Calculated properties

TiN(100) (clean surface), surface Ti atom (bonded to 5 N, and to F of the adsorbate; level with the adsorbate-free surface's top heavy atom; one of 4 alike) beside intact adsorbed TiF4, surface coverage 0.86 nm⁻² | PBEsol ΔSCF on r²SCAN+rVV10 geometries (remark: its lab check passed, but had no case like this; its calibration, in a metal, may not carry over) | Ti 2p3/2 binding energy (referenced to the Fermi level, calibrated to one measured line): 454.92 eV
bare C54-TiSi2(001), surface Ti atom (bonded to 8 Si, and to Si of the adsorbate; level with the adsorbate-free surface's top heavy atom; one of 2 alike) beside reacted SiCl2 (split into Si (on Si and Ti) and 2 × Cl (on Ti)), coverage 0.64 per nm² | PBEsol ΔSCF on r²SCAN+rVV10 geometries (remark: its lab check passed, but had no case like this; the thin slab distorts; the surface is metastable, as it has a lower form; its calibration, in a metal, may not carry over; other products may be lower) | Ti 2p3/2 binding energy (referenced to the Fermi level, calibrated to one measured line): 453.86 eV